DFT results

amorphous SiO2 with 4.1 OH per nm², band of the antisymmetric C-H stretch of CH3 bonded to O (6 modes per cell) at the reacting site after the step O-H* + Si(nPr)(OMe)3 → O-Si(OMe)3* + C3H8, 1.5 nm² cell | rev-vdW-DF2 (remark: one small patch, and a learned potential made the glass; the product may have lower forms) | mean length of the stretching bonds 1.101 Å